CdMgO3Zn in Cm by PBE → mean electron mass 0.19 electron masses
N6P2SnTi in Imm2 by PBE → mean electron mass 0.79 electron masses